DFT results

Compound, Symmetry, Case, Method, Remark, Result, experiment
Gd2NF3, Ibam, -, HSE06, -, calculated least direct gap 4.14 eV, -
FeCl₂, "I4̄2d, no. 122", -, r2SCAN+U+rVV10, -, largest atomic moment 3.49 μB; magnetisation 0.00 T; lead of parallel spins over the best other order -27.4 meV per magnetic atom, "FeCl2 (hexagonal, R-3m): ordered moment 4.4 μB (for Fe, neutron diffraction); FeCl2 (phase not stated): saturation magnetisation 0.758 T (single crystal, along c, 1.3 K, field-induced saturation of a metamagnet)"
Ba₂CuTaTe₅, "Pm, no. 6", -, r²SCAN, -, formation energy -1.03 eV per atom, -
WTcSi, "Pnma, no. 62", -, r²SCAN, -, density 12.05 g/cm³; cohesive energy 6.43 eV/atom; states at Fermi level 0.744 per eV per atom, -
Ba₂Mn₂BeAs₂Te₂, "P4̄m2, no. 115", (103) facet, r2SCAN+rVV10, may be polar, surface energy 0.81 J/m², -
CuMgNiCoSe₄, "P4/nmm, no. 129", -, r2SCAN+rVV10, -, density 6.22 g/cm³; energy above competing phases 151 meV/atom; cohesive energy 3.80 eV/atom; states at Fermi level 0.31 per eV per atom, -
ZrTaN3, Ibca, -, r²SCAN, -, density 8.48 g/cm³; energy above competing phases -16 meV/atom, -
InGaSe, "P3m1, no. 156", -, r2SCAN+rVV10, -, formation energy -0.31 eV per atom, -